Calculations on the Mn-Ni-Zn compound MnNi5Zn2 (No. 139) with r2SCAN yield a volume per atom of 11.4 Å³/atom. Calculations on CoTiTe2 (cobalt titanium telluride) (No. 64) with r2SCAN+rVV10 yield a volume per atom of 22.7 Å³/atom. With r2SCAN+rVV10, we obtain for the In-Sn-Bi compound In6SnBi4 (No. 187) a volume per atom of 29.3 Å³/atom. With r2SCAN, we obtain for PrCo2As2 (praseodymium cobalt arsenide) (No. 139) a volume per atom of 16.8 Å³/atom. Calculations on the La-Au-Zn compound LaAu2Zn2 (No. 139) with r2SCAN yield a volume per atom of 20.9 Å³/atom. Calculations on Bi5MnFe4O15 (P1) with r2SCAN+U yield a volume per atom of 12.5 Å³/atom. Calculations on the Zr-Cu-Ga compound ZrCuGa5 (No. 123) with r2SCAN yield a volume per atom of 16.7 Å³/atom. With r2SCAN, we obtain for the Hf-Ta-Ru compound HfTa2Ru (No. 71) a volume per atom of 17.5 Å³/atom. With r2SCAN+rVV10, we obtain for Ba2ScSb2 (barium scandium antimonide) (No. 72) a volume per atom of 38.1 Å³/atom. With r2SCAN+rVV10, we obtain for C8H8N2S2 (No. 14) a volume per atom of 10.6 Å³/atom. Calculations on the Fe-Cu-Al compound Fe3CuAl4 (No. 123) with r2SCAN yield a volume per atom of 12.4 Å³/atom. Calculations on CsK2OCl (No. 123) with r2SCAN+rVV10 yield a volume per atom of 30.1 Å³/atom. Calculations on Ba2CdRuO6 (barium cadmium ruthenium oxide) (No. 12) with r2SCAN yield a volume per atom of 14.3 Å³/atom. With r2SCAN, we obtain for the Ti-Mn-Fe compound Ti2MnFe (No. 123) a volume per atom of 13.0 Å³/atom. Calculations on CoPtSi (cobalt platinum silicide) (No. 216) with r2SCAN yield a volume per atom of 13.8 Å³/atom. With r2SCAN+rVV10, we obtain for KPbLaCl6 (potassium lead lanthanum chloride) (No. 102) a volume per atom of 33.9 Å³/atom. Calculations on the Zr-Nb-Cu compound Zr2NbCu (No. 123) with r2SCAN yield a volume per atom of 18.8 Å³/atom. Calculations on Rb3NaPb2F9 (rubidium sodium lead fluoride) (No. 164) with r2SCAN yield a volume per atom of 19.1 Å³/atom. With r2SCAN, we obtain for LaAuSn (F-43m) a volume per atom of 28.2 Å³/atom. With r2SCAN, we obtain for the Ba-Ir-Pt-Au compound Ba6IrPtAu2 (No. 146) a volume per atom of 40.7 Å³/atom. Calculations on Li5ReO5 (lithium rhenium oxide) (No. 12) with r2SCAN yield a volume per atom of 9.3 Å³/atom. With r2SCAN, we obtain for Nb8Fe (Fmmm) a volume per atom of 17.3 Å³/atom. Calculations on La2Ru2Si2C (No. 12) with r2SCAN yield a volume per atom of 19.2 Å³/atom. With r2SCAN, we obtain for TiTaPdPt (P4mm) a volume per atom of 16.1 Å³/atom.